Simulation summary

the gas-phase reaction AlMeCl2 + HF → AlMeFCl + HCl was studied in PBE0-D3(BJ), where its ΔS of reaction at T = 298 K and p = 1 bar equals 2 J/(mol K).

Within CCSD(T)//ωB97X-D3(BJ), the bimolecular oxidative-addition reaction between Pt(CH3)2(CO)(g) and HBr(g) producing PtH(CH3)2Br(CO)(g) (remark: the same calculation in ωB97M-V missed its lab check on transition metals' reaction enthalpies; a species has a lower, rearranged form) is found to have a ΔH_rxn at 298 K of -72.5 kJ mol⁻¹.

Within r2SCAN+rVV10, a surface O atom (bonded to Si, and to Zr of the adsorbate; 0.2 Å above the adsorbate-free surface's top heavy atom) beside the adsorbed product of the step O-Zr(MeCp)2(OMe)* + O3 → O-Zr(MeCp)(OMe)(MeCpO3)* (earlier: Zr(MeCp)2Me(OMe) binds at O-H and loses Me as CH4) on (101) surface of α-cristobalite SiO2 with a single-silanol density of 4.9 nm⁻² (θ = 0.61 nm⁻²) (remark: the product may have lower forms) is found to have a bond length d(O-Si) of 1.61 Å and a length of the O-Zr bond to the adsorbed species of 1.96 Å.

Within r2SCAN+rVV10, initially bare GaAs(110), after adsorbing 11.8 Br per nm² (1.35 nm² cell) (remark: a rebuilt layer, which a real surface needn't reach; this method missed its lab check on level shifts) is found to have a valence-band maximum (VBM) of the upper half-slab on the absolute vacuum scale of -6.38 eV and a local LUMO energy in the slab's upper half (vacuum level as zero) of -4.45 eV.

Within PBEsol on r2SCAN geometries, Mn migration by the vacancy mechanism in Ni2Al3 in P-3m1 (on Al's site, paired with a vacancy of Al) (remark: not checked against measurements) is found to have an impurity–vacancy binding energy (positive if attractive) of 0.04 eV.

Within BEEF-vdW on rev-vdW-DF2 geometries, an ordered monolayer of the carboxylic acid C7H6O2 (R-COOH → RCOO* + H*, R = phenyl, H* on a surface anion) on uncoated rutile-phase GeO2(110) (coverage 4.2 molecules nm⁻², 3 per surface cell) (remark: not checked against measurements; sensitive to the slab's thickness) is found to have a reaction energy per molecule relative to the uncoated surface and gas-phase molecules (negative = favorable) of -1.48 eV.

Within HISS, a near-interface H interstitial at Al2SiO5 on GaN(0001) (depth 3.3 Å in a-Al2SiO5 from interface 2 (N-face GaN (000-1) against Al2SiO5), coordinated by 1 O at q = +1, by 2 Al at q = -1, EF = E_VBM(GaN), H2-molecule reference) (remark: one site in one model; not checked against measurements) is found to have a formation energy of the +1 charge state of -3.20 eV and a formation energy of the 0 charge state of 2.43 eV.

Within PBEsol on r2SCAN geometries, Ge_Ta in tantalum nitride in No. 187 (remark: not checked against measurements) is found to have a defect formation energy of dissolved Ge, chemical potentials fixed by bulk Ge and bulk Ta of 4.32 eV.

The reaction La(OH)2* + F* → La vacancy + LaF(OH)2(g) at a top La atom (originally bonded to 9 F) on LaF3 surface with (0001) orientation (periodic surface cell, 1.33 nm² in area) was studied in ωB97M-V//r2SCAN+rVV10 (remark: not checked against measurements), where its energy to desorb the etch product equals 6.73 eV.

Within r2SCAN ΔSCF on r2SCAN+rVV10 geometries, a C atom (bonded to 3 H and C) of intact adsorbed BuSH on F-terminated m-HfO2(-111) (18.3 F nm⁻²) (θ = 0.76 nm⁻²) (remark: its lab check passed, but had no case like this; the surface is metastable, as it has a lower form; a bond of the surface opens) is found to have a BE(C 1s) relative to E_vac of the surface prior to adsorption (single-line experimental calibration) of 290.33 eV.

Within r2SCAN+rVV10//rev-vdW-DF2, the reaction C2* → 2 C* on Al-terminated NiAl(100) (remark: the same calculation in rev-vdW-DF2 missed its lab check; the saddle has no imaginary mode on a rigid slab) is found to have an activation energy from the adsorbed reactant of 2.07 eV.

the gas-phase conversion of Zr(N(CH3)2)4 to Zr(N(CH3)2)3(SiH3) by Si2H6 with elimination of SiH3N(CH3)2 was studied in transition-state theory with Eckart tunneling on PW6B95-D3(BJ)//ωB97X-D3(BJ) (remark: not checked against measurements), where its log₁₀ of the rate coefficient in cm³ molecule⁻¹ s⁻¹ at 100 °C in the high-pressure limit equals -21.2, its log₁₀ of the rate coefficient in cm³ molecule⁻¹ s⁻¹ at 200 °C in the high-pressure limit equals -20.1, its log₁₀ of the rate coefficient in cm³ molecule⁻¹ s⁻¹ at 300 °C in the high-pressure limit equals -19.4 and its log₁₀ of the rate coefficient in cm³ molecule⁻¹ s⁻¹ at 400 °C in the high-pressure limit equals -18.8.

Within harmonic transition-state theory on rev-vdW-DF2, NH3* → NH2* + H* on N-precovered, Si-terminated TaSi2(10-12) (7.9 N/nm²) (slab area 1.53 × 10⁻¹⁴ cm² per cell) (remark: this method missed its lab check on clean surfaces' barriers; the barrier may be too high, as the path starts above the reactants' lowest state; the surface itself rearranges; the layer rearranges into a higher form than its reference, and a lower one may exist; the search may have missed a lower arrangement of the layer; may include a further rebuilding of the surface; any barrier to entering the layer is left out) is found to have a base-10 logarithm of the reaction probability per incident gas molecule at 300 °C, if not blocked by the layer of -1.6.

interstitial C near the interface of SiO2 on 4H-SiC(11-20) (0.7 Å into the amorphous SiO2 from interface 2, bonded to 1 C + 1 O at charge +2, bonded to 1 O + 2 Si at charge -2, Fermi level at the VBM of 4H-SiC, against graphite) was studied in HISS (remark: one site in one model; includes a wider rearrangement of the stack; the defect moves or rebonds away from this site; its depth differs with its charge; not checked against measurements), where its formation energy of the -2 charge state equals 10.38 eV.

Within r2SCAN-D4/SMD//B3LYP-D4, solution-phase (water) hydrolytic cleavage of Si-H in cluster Si(GeH3)3-H representing SiGe, under acid with H3O⁺ (with 3 extra water molecules treated explicitly, 1 mol L⁻¹ etchant, direct pathway involving no adduct) (remark: this method missed its lab check; the change with temperature is unreliable; probably too high, as the hydronium must stay beside the bond) is found to have a log10 of the pseudo-first-order Eyring rate constant per bond in s⁻¹ at 80 °C and 1 mol/L etchant of -8.0 and a log10 of the pseudo-first-order Eyring rate constant per bond in s⁻¹ at 160 °C and 1 mol/L etchant of -5.8.

Within TASK, O_i in the interfacial region of Si4O5N2 on Si(001) (within amorphous Si4O5N2, 0.1 Å off interface 1, attached to 2 Si in charge state q = 0, to 2 Si in charge state q = -2) (remark: one site in one model; its rebonding leaves an atom further out short of a bond; the same calculation in HSE06 missed its lab check) is found to have a spacing of the (q/q−1) and (q+1/q) charge transition levels, U_eff = ε(q/q−1) − ε(q+1/q), at q = -1 of -3.51 eV.